DFT results

NbTaAl (space group Imma, orthorhombic) (fixed NbWAl cell) was studied in DFT-r2SCAN, where its lowest optical phonon frequency at Γ (imaginary shown as negative) equals 47.62 cm-1.
Within DFT-HSE06, Ti2CrH2 (space group I4/mmm) is found to have a density of states N(E) averaged over approximately EF ± 0.2 eV of 0.445 states/eV per atom.
Within MACE-MPA-0 (machine-learned potential), CaSnO2S (space group P4mm, tetragonal) is found to have an E_form of -1.96 eV atom⁻¹.
Pb2FeNbO6 (space group Fm-3m, cubic) was studied in DFT-r2SCAN (remark: not the ground state), where its E_form equals -1.94 eV atom⁻¹.